Simulation summary

- slab model of the monoclinic ZrO$_2$ (101) surface (P21/c, free-standing, 12 cation layers), clean slab: r2SCAN+rVV10 (remark: not checked against measurements; the k-mesh can miss a band edge) mean electron affinity χ of the two faces, referenced to the bulk conduction band minimum 2.02 eV
- unsupported 5-cation-layer HfO$_2$ (001) slab cleaved from the centrosymmetric orthorhombic Pbcn phase, indices based on a 4.9 × 5.7 × 5.2 Å unit cell, bare surfaces: one-shot HSE06 on r2SCAN+rVV10 orbitals and geometries (remark: not checked against measurements; the k-mesh can miss a band edge) mean electron affinity χ of the two faces, referenced to the bulk conduction band minimum 1.82 eV
- slab model of the monoclinic Hf$_{0.5}$Zr$_{0.5}$O$_2$ (001) surface (P21/c, free-standing, 4 cation layers), Hf and Zr on alternating planes, each surface covered with 2 H$_2$O per 27 Å² cell: r2SCAN+rVV10 (remark: not checked against measurements; sensitive to the arrangement of H; the k-mesh can miss a band edge) bulk-based electron affinity of the surface with the higher vacuum level 2.10 eV, χ (bulk CBM, lower-E$_{vac}$ side) 1.92 eV